Within rev-vdW-DF2, GaS (R-3m) (-1% biaxial strain in the (10-10) plane) is found to have a hole conductivity effective mass (directional harmonic mean) of 0.357 m_0, a strain energy of 1.351 meV/atom and an average in-plane stress (tensile positive) of -0.807 GPa.